Relaxed structures from a DFT study of Fe on Zn's site at the perfect screw dislocation in ZnSe (F-43m)

They can include metastable forms and reference structures, such as a clean host or a free molecule. Learned potentials proposed many of the starting structures, and made any amorphous part.

The defect in the dipole's cell (FeSe288Zn287, charge +1, net moment 5 μB), relaxed in r2SCAN:
576
Lattice="21.2817 -19.6264 2.0022 20.5827 19.6264 -2.0039 0 0 16.0278" pbc="T T T"
Zn 30.058 10.238 -0.948
Se 13.792 9.333 -0.819
Zn 13.806 6.876 -0.701
Se 27.722 9.474 -0.744
Zn 16.108 10.147 -0.656
Se 16.106 12.601 -0.658
Se 25.408 6.191 -0.555
Se 20.758 9.392 -0.569
Zn 23.063 10.239 -0.593
Zn 25.375 13.528 -0.622
Se 18.457 6.089 -0.531
Zn 20.758 6.939 -0.499
Se 23.064 12.691 -0.543
Zn 18.413 13.437 -0.543
Se 18.394 15.89 -0.401
Zn 20.692 16.742 -0.36
Se 23.127 2.876 -0.296
Zn 18.477 3.637 -0.35
Se 20.605 19.191 -0.085
Se 20.947 -0.435 0.047
Zn 23.214 0.437 0.031
Se 27.828 -0.381 0.1
Zn 16.344 0.343 0.05
Se 14.083 -0.514 0.154
Zn 21.033 -2.882 0.321
Se 5.659 2.92 0.314
Se 25.712 -3.643 0.418
Zn 35.945 3.587 0.448
Zn 14.108 -2.932 0.538
Zn 28.036 -2.864 0.528
Zn 7.931 3.796 0.586
Se 33.62 2.683 0.677
Se 7.963 6.224 0.714
Se 30.396 -6.95 0.798
Zn 11.805 -6.168 0.914
Se 11.802 -3.733 0.939
Zn 31.242 6.937 0.916
Se 10.296 9.389 0.951
Se 31.23 9.387 1.018
Zn 32.733 -6.213 1.067
Se 32.734 -3.773 1.052
Zn 10.311 6.932 1.055
Se 9.469 -6.937 1.168
Se 28.892 6.231 1.233
Zn 12.629 10.156 1.16
Se 12.676 2.723 1.311
Zn 28.834 3.815 1.33
Se 14.968 6.046 1.336
Zn 26.549 10.282 1.28
Zn 14.938 13.421 1.333
Zn 35.057 -3.003 1.365
Zn 7.104 -2.851 1.435
Se 17.276 9.343 1.361
Se 24.24 9.443 1.403
Zn 19.583 10.186 1.431
Se 26.556 12.731 1.357
Se 4.775 -3.642 1.544
Zn 14.978 3.579 1.518
Se 21.936 6.14 1.515
Zn 17.276 6.886 1.452
Zn 24.232 6.995 1.452
Se 19.582 12.641 1.46
Zn 21.887 13.485 1.473
Se 26.579 2.921 1.62
Se 21.865 15.939 1.624
Se 35.023 -0.596 1.701
Se 19.667 2.829 1.685
Zn 21.952 3.692 1.689
Se 6.889 -0.377 1.824
Zn 37.265 0.328 1.915
Zn 2.3 0.435 1.918
Zn 19.784 0.389 2.026
Zn 26.624 0.501 2.045
Se 17.514 -0.476 2.077
Se 24.382 -0.4 2.064
Zn 12.787 0.285 2.061
Se 20.014 -16.798 2.287
Zn 22.309 -15.935 2.269
Se 22.214 -3.69 2.345
Zn 8.995 0.633 2.25
Zn 4.485 3.744 2.329
Se 22.285 -13.487 2.447
Zn 17.567 -2.921 2.36
Zn 24.512 -2.852 2.386
Se 37.091 2.756 2.417
Zn 17.632 -12.739 2.515
Zn 24.588 -12.636 2.506
Zn 19.933 -9.44 2.534
Se 19.931 -6.987 2.509
Zn 22.235 -6.144 2.494
Se 15.277 -3.766 2.533
Se 15.314 -13.587 2.635
Se 17.624 -10.287 2.607
Se 24.591 -10.185 2.561
Se 26.91 -6.896 2.61
Zn 15.286 -6.207 2.636
Se 29.258 -3.625 2.586
Se 9.14 3.007 2.614
Zn 26.903 -9.352 2.684
Zn 12.977 -9.455 2.815
Zn 29.239 -6.098 2.763
Zn 32.397 3.614 2.826
Se 12.97 -7.01 2.886
Se 31.823 -0.427 2.861
Se 32.406 6.069 2.873
Zn 10.652 -2.851 2.97
Zn 31.596 -2.843 3.014
Se 33.907 -7.019 3.096
Se 11.478 6.085 3.105
Zn 30.057 10.24 3.054
Zn 8.302 -6.09 3.208
Se 10.781 -0.453 3.225
Zn 11.524 3.625 3.22
Se 13.793 9.335 3.191
Se 30.027 2.984 3.302
Zn 13.807 6.878 3.307
Zn 27.709 7.032 3.261
Se 27.723 9.47 3.26
Zn 16.108 10.155 3.348
Se 16.105 12.609 3.345
Se 36.2 -3.754 3.428
Se 8.307 -3.629 3.379
Se 20.759 9.393 3.438
Zn 23.064 10.239 3.414
Zn 25.376 13.527 3.384
Se 18.458 6.09 3.475
Se 25.412 6.187 3.452
Zn 20.759 6.94 3.508
Se 23.065 12.692 3.463
Zn 18.412 13.444 3.465
Zn 38.5 -2.927 3.612
Zn 3.586 -2.846 3.581
Zn 29.865 0.6 3.565
Se 16.188 2.777 3.575
Zn 25.405 3.748 3.618
Se 18.389 15.897 3.603
Zn 20.688 16.746 3.646
Se 23.132 2.874 3.712
Zn 18.478 3.638 3.657
Se 38.429 -0.477 3.901
Se 3.461 -0.396 3.888
Zn 40.713 0.386 3.941
Zn 5.718 0.5 3.877
Se 20.598 19.194 3.916
Zn 23.223 0.435 4.041
Se 20.953 -0.435 4.055
Se 27.793 -0.392 4.099
Zn 16.343 0.343 4.058
Se 23.483 -16.751 4.249
Se 14.083 -0.514 4.161
Zn 18.816 -15.998 4.322
Zn 21.034 -2.883 4.328
Se 5.659 2.921 4.319
Se 18.742 -3.733 4.374
Se 25.706 -3.65 4.424
Se 18.798 -13.546 4.499
Se 25.761 -13.44 4.51
Zn 21.106 -12.692 4.46
Se 21.105 -10.239 4.533
Se 23.413 -6.94 4.51
Zn 18.759 -6.183 4.51
Zn 14.108 -2.932 4.545
Zn 28.028 -2.867 4.52
Zn 35.898 3.565 4.485
Zn 16.456 -9.472 4.625
Zn 23.413 -9.394 4.557
Se 16.454 -7.024 4.629
Zn 25.723 -6.11 4.589
Zn 7.931 3.798 4.592
Zn 14.154 -12.747 4.676
Zn 28.066 -12.604 4.699
Se 28.074 -10.158 4.708
Se 7.963 6.226 4.72
Se 14.139 -10.297 4.79
Se 30.404 -6.936 4.806
Zn 33.074 0.358 4.76
Se 33.53 2.799 4.789
Zn 30.408 -9.397 4.92
Zn 11.806 -6.167 4.919
Se 11.802 -3.732 4.944
Zn 31.241 6.95 4.923
Se 32.751 -3.738 5.033
Se 10.297 9.393 4.957
Se 31.228 9.4 5.021
Zn 32.741 -6.188 5.066
Zn 10.312 6.935 5.061
Se 9.469 -6.936 5.171
Se 28.896 6.229 5.24
Zn 12.627 10.166 5.165
Se 12.677 2.724 5.318
Zn 28.842 3.809 5.344
Se 14.969 6.047 5.343
Zn 26.552 10.281 5.285
Zn 14.941 13.416 5.341
Zn 7.104 -2.852 5.44
Zn 35.048 -2.923 5.438
Se 17.277 9.346 5.366
Se 24.242 9.442 5.408
Zn 19.583 10.188 5.437
Se 26.557 12.73 5.362
Zn 14.979 3.579 5.525
Se 21.939 6.14 5.52
Zn 17.277 6.888 5.457
Zn 24.235 6.994 5.458
Se 19.582 12.643 5.465
Zn 21.888 13.487 5.479
Se 4.775 -3.642 5.55
Se 26.586 2.922 5.634
Se 21.864 15.941 5.629
Se 19.669 2.829 5.691
Zn 21.954 3.692 5.696
Se 6.888 -0.377 5.83
Se 35.041 -0.509 5.898
Zn 2.294 0.436 5.921
Zn 37.299 0.376 5.931
Zn 19.786 0.389 6.032
Se 17.515 -0.475 6.083
Se 24.394 -0.397 6.076
Zn 12.787 0.286 6.068
Zn 26.64 0.505 6.066
Se 20.013 -16.799 6.287
Zn 22.308 -15.936 6.271
Zn 8.994 0.633 6.257
Zn 4.485 3.744 6.335
Se 22.217 -3.688 6.352
Zn 17.569 -2.919 6.367
Zn 24.516 -2.849 6.393
Se 37.122 2.792 6.424
Se 22.285 -13.488 6.452
Zn 17.62 -12.742 6.522
Zn 24.588 -12.636 6.512
Zn 19.931 -9.44 6.54
Se 19.932 -6.987 6.515
Zn 22.236 -6.142 6.501
Se 15.278 -3.763 6.539
Se 15.304 -13.593 6.648
Se 17.622 -10.288 6.613
Se 24.592 -10.185 6.567
Se 26.911 -6.895 6.616
Zn 15.287 -6.204 6.642
Se 29.251 -3.622 6.591
Se 9.14 3.007 6.62
Zn 26.904 -9.352 6.691
Zn 12.977 -9.449 6.82
Zn 29.238 -6.097 6.77
Zn 32.44 3.728 6.841
Se 12.971 -7.005 6.892
Se 31.785 -0.443 6.89
Se 32.403 6.157 6.91
Zn 10.653 -2.85 6.976
Zn 31.6 -2.901 6.998
Se 33.905 -7.007 7.1
Se 11.478 6.086 7.111
Zn 30.058 10.244 7.063
Zn 8.303 -6.09 7.213
Se 10.78 -0.451 7.232
Zn 11.524 3.626 7.226
Se 13.793 9.338 7.195
Se 30.061 3.058 7.337
Zn 13.806 6.88 7.313
Zn 27.713 7.033 7.268
Se 27.725 9.472 7.267
Se 36.213 -3.763 7.448
Se 8.308 -3.629 7.384
Se 20.761 9.392 7.443
Zn 16.109 10.152 7.355
Zn 23.066 10.238 7.419
Se 16.108 12.605 7.353
Zn 25.378 13.527 7.39
Se 18.46 6.089 7.48
Se 25.414 6.19 7.459
Zn 20.76 6.94 7.514
Se 23.067 12.691 7.468
Zn 18.413 13.444 7.471
Zn 38.507 -2.918 7.622
Zn 3.585 -2.845 7.586
Zn 29.895 0.705 7.64
Se 16.189 2.777 7.581
Zn 25.406 3.751 7.627
Se 18.393 15.898 7.612
Se 23.133 2.876 7.719
Zn 18.48 3.637 7.663
Zn 20.692 16.747 7.654
Se 38.447 -0.47 7.914
Se 3.458 -0.394 7.893
Zn 5.716 0.499 7.883
Se 20.602 19.195 7.929
Zn 33.84 0.308 8.033
Zn 23.223 0.437 8.046
Zn 40.726 0.392 7.952
Se 20.954 -0.433 8.061
Se 27.84 -0.371 8.113
Zn 16.345 0.344 8.064
Se 14.084 -0.512 8.168
Se 23.483 -16.751 8.253
Zn 18.841 -15.977 8.324
Zn 21.037 -2.88 8.334
Se 5.659 2.921 8.325
Se 18.744 -3.729 8.38
Se 25.716 -3.639 8.43
Se 18.809 -13.53 8.503
Se 25.762 -13.44 8.515
Zn 21.115 -12.682 8.465
Se 21.11 -10.231 8.539
Se 23.418 -6.933 8.516
Zn 18.763 -6.177 8.516
Zn 28.04 -2.857 8.536
Zn 35.918 3.607 8.483
Zn 16.464 -9.461 8.631
Zn 23.418 -9.388 8.563
Se 16.458 -7.015 8.635
Zn 25.728 -6.101 8.595
Zn 14.109 -2.93 8.552
Zn 7.93 3.797 8.599
Zn 14.163 -12.72 8.686
Zn 28.066 -12.604 8.705
Se 28.074 -10.158 8.714
Se 33.613 2.745 8.702
Se 7.963 6.226 8.727
Se 14.146 -10.273 8.797
Se 30.404 -6.936 8.812
Zn 30.409 -9.397 8.926
Zn 11.807 -6.165 8.926
Se 11.803 -3.73 8.951
Zn 31.232 6.982 8.957
Se 10.297 9.392 8.963
Se 31.227 9.423 9.042
Zn 32.738 -6.175 9.071
Se 32.736 -3.727 9.052
Zn 10.311 6.934 9.068
Se 9.47 -6.931 9.179
Zn 12.627 10.164 9.17
Se 12.675 2.724 9.324
Se 14.969 6.046 9.348
Se 28.89 6.246 9.259
Zn 26.553 10.281 9.293
Zn 14.942 13.406 9.349
Zn 7.106 -2.853 9.446
Zn 35.05 -2.945 9.447
Zn 28.838 3.827 9.374
Se 17.28 9.338 9.369
Se 24.243 9.443 9.415
Zn 19.585 10.185 9.442
Se 26.557 12.731 9.37
Zn 14.978 3.578 9.531
Se 21.939 6.141 9.527
Zn 17.278 6.882 9.462
Zn 24.236 6.995 9.465
Se 19.586 12.64 9.469
Zn 21.891 13.485 9.484
Se 4.776 -3.642 9.555
Se 26.585 2.927 9.644
Se 21.87 15.939 9.633
Se 19.67 2.831 9.698
Zn 21.955 3.693 9.703
Se 6.889 -0.377 9.835
Se 35.055 -0.527 9.932
Zn 2.298 0.437 9.931
Zn 19.787 0.39 10.039
Zn 37.312 0.355 9.953
Se 17.516 -0.474 10.09
Se 24.395 -0.395 10.079
Zn 12.787 0.285 10.075
Zn 26.642 0.507 10.065
Se 20.023 -16.793 10.293
Zn 22.315 -15.932 10.279
Zn 8.994 0.633 10.262
Zn 4.487 3.744 10.342
Se 22.219 -3.685 10.358
Zn 17.57 -2.917 10.374
Zn 24.518 -2.846 10.399
Se 37.133 2.786 10.419
Se 22.289 -13.484 10.458
Zn 17.638 -12.726 10.53
Zn 24.591 -12.635 10.518
Zn 19.938 -9.432 10.548
Se 19.935 -6.98 10.522
Zn 22.239 -6.139 10.507
Se 15.279 -3.76 10.547
Se 17.63 -10.274 10.62
Se 24.592 -10.184 10.573
Se 26.907 -6.898 10.623
Zn 15.29 -6.2 10.65
Se 29.241 -3.635 10.601
Se 9.139 3.006 10.627
Se 15.324 -13.563 10.653
Zn 26.903 -9.354 10.697
Zn 12.98 -9.441 10.831
Zn 29.234 -6.104 10.777
Zn 32.455 3.647 10.784
Se 12.973 -6.998 10.9
Se 31.72 -0.463 10.852
Se 32.412 6.099 10.894
Zn 31.572 -2.866 11.028
Zn 10.653 -2.85 10.984
Se 33.904 -7.008 11.103
Se 11.476 6.084 11.118
Zn 30.056 10.249 11.083
Zn 8.304 -6.089 11.223
Se 10.78 -0.451 11.239
Zn 11.523 3.624 11.233
Se 13.792 9.333 11.2
Se 30.068 3.023 11.336
Zn 13.805 6.876 11.319
Zn 27.708 7.04 11.284
Se 27.722 9.478 11.28
Se 8.308 -3.628 11.392
Zn 16.112 10.136 11.359
Zn 23.065 10.239 11.426
Se 16.116 12.587 11.351
Zn 25.377 13.527 11.397
Se 36.216 -3.77 11.459
Se 18.458 6.09 11.488
Se 25.411 6.191 11.469
Zn 20.759 6.94 11.52
Se 20.759 9.392 11.45
Se 23.066 12.692 11.476
Zn 18.418 13.435 11.477
Zn 38.512 -2.925 11.632
Zn 3.59 -2.846 11.592
Se 16.187 2.778 11.588
Zn 25.406 3.752 11.637
Se 18.405 15.888 11.614
Zn 29.881 0.66 11.67
Se 23.133 2.877 11.728
Zn 18.478 3.637 11.669
Zn 20.7 16.743 11.659
Se 38.453 -0.477 11.939
Se 3.463 -0.395 11.899
Zn 5.721 0.499 11.889
Se 20.613 19.191 11.935
Zn 33.728 0.315 11.961
Zn 40.733 0.392 11.967
Se 20.956 -0.432 12.068
Se 27.805 -0.378 12.125
Zn 16.343 0.344 12.07
Zn 23.226 0.438 12.053
Se 14.083 -0.512 12.175
Se 23.486 -16.749 12.261
Zn 18.847 -15.977 12.329
Zn 21.037 -2.879 12.341
Se 5.658 2.92 12.334
Se 18.745 -3.729 12.388
Se 25.708 -3.644 12.439
Se 18.815 -13.529 12.511
Se 25.763 -13.439 12.523
Zn 21.12 -12.681 12.473
Se 21.112 -10.231 12.547
Se 23.416 -6.934 12.524
Zn 18.763 -6.177 12.524
Zn 28.029 -2.854 12.536
Zn 35.931 3.597 12.468
Zn 16.462 -9.463 12.639
Zn 23.418 -9.388 12.57
Se 16.458 -7.016 12.643
Zn 25.725 -6.105 12.602
Zn 14.109 -2.93 12.559
Zn 7.93 3.796 12.607
Zn 14.159 -12.727 12.688
Zn 28.067 -12.605 12.713
Se 28.074 -10.159 12.721
Se 33.619 2.736 12.687
Se 7.962 6.223 12.735
Se 14.144 -10.279 12.805
Se 30.404 -6.94 12.819
Zn 30.409 -9.401 12.934
Zn 11.807 -6.164 12.935
Zn 31.247 6.941 12.945
Se 11.802 -3.729 12.96
Se 10.294 9.386 12.971
Se 31.231 9.392 13.044
Zn 32.741 -6.191 13.081
Se 32.738 -3.74 13.057
Zn 10.31 6.93 13.075
Se 9.469 -6.928 13.192
Zn 12.626 10.154 13.177
Se 12.675 2.723 13.331
Se 28.896 6.235 13.263
Zn 26.548 10.285 13.303
Zn 14.946 13.374 13.342
Zn 28.849 3.814 13.359
Se 14.968 6.045 13.355
Se 17.277 9.341 13.382
Se 24.239 9.444 13.423
Se 26.555 12.734 13.379
Zn 35.043 -2.97 13.456
Zn 7.106 -2.852 13.455
Zn 14.978 3.578 13.538
Se 21.935 6.141 13.535
Zn 17.277 6.884 13.472
Zn 24.231 6.996 13.472
Zn 19.584 10.184 13.451
Se 19.584 12.638 13.48
Zn 21.889 13.484 13.493
Se 4.776 -3.642 13.564
Se 21.868 15.938 13.645
Se 19.666 2.83 13.704
Se 26.59 2.928 13.652
Zn 21.95 3.693 13.708
Se 6.889 -0.377 13.844
Se 35.018 -0.508 13.877
Zn 2.306 0.437 13.937
Zn 19.784 0.389 14.044
Zn 37.311 0.354 13.968
Se 17.514 -0.475 14.096
Se 24.39 -0.395 14.092
Zn 12.787 0.285 14.082
Zn 26.634 0.509 14.077
Se 20.026 -16.794 14.301
Zn 22.318 -15.933 14.287
Zn 8.995 0.633 14.27
Se 22.217 -3.686 14.367
Zn 17.568 -2.919 14.381
Zn 24.515 -2.847 14.409
Se 37.131 2.783 14.421
Zn 4.485 3.743 14.351
Se 22.29 -13.485 14.466
Zn 17.637 -12.729 14.534
Zn 24.591 -12.636 14.526
Se 19.934 -6.982 14.529
Zn 22.238 -6.14 14.515
Se 17.629 -10.278 14.627
Se 24.591 -10.185 14.581
Zn 19.937 -9.434 14.554
Se 26.905 -6.9 14.63
Se 15.278 -3.764 14.554
Se 29.238 -3.636 14.608
Se 9.14 3.006 14.634
Se 15.324 -13.572 14.655
Zn 26.902 -9.355 14.705
Zn 15.287 -6.204 14.657
Zn 12.978 -9.449 14.837
Zn 29.232 -6.109 14.784
Zn 32.469 3.619 14.775
Se 12.971 -7.005 14.908
Se 32.42 6.071 14.901
Zn 10.653 -2.85 14.992
Se 31.769 -0.513 14.963
Se 33.902 -7.021 15.113
Zn 31.583 -2.952 15.051
Se 11.477 6.084 15.126
Zn 8.302 -6.087 15.233
Se 10.781 -0.451 15.247
Zn 11.523 3.624 15.24
Se 30.08 3.017 15.335
Zn 27.706 7.036 15.282
Se 36.239 -3.806 15.426
Se 8.307 -3.627 15.401
Zn 38.524 -2.931 15.63
Zn 3.588 -2.846 15.601
Se 16.187 2.777 15.596
Zn 25.398 3.753 15.637
Zn 29.904 0.67 15.701
Se 38.464 -0.486 15.932
Se 3.463 -0.396 15.91
Fe 33.804 0.31 15.939
Zn 5.72 0.499 15.898
Zn 40.739 0.391 15.966
Se 23.483 -16.75 16.272
Zn 18.851 -15.981 16.336
Se 18.741 -3.732 16.395
Se 18.811 -13.534 16.517
Se 25.76 -13.441 16.531
Zn 21.117 -12.683 16.48
Se 23.416 -6.935 16.531
Zn 18.759 -6.181 16.531
Se 21.11 -10.233 16.554
Zn 16.46 -9.469 16.646
Zn 23.417 -9.389 16.578
Zn 25.726 -6.105 16.611
Zn 14.162 -12.738 16.689
Zn 28.065 -12.608 16.721
Se 28.07 -10.163 16.729
Se 16.455 -7.022 16.65
Se 14.142 -10.29 16.811
Zn 30.405 -9.408 16.942
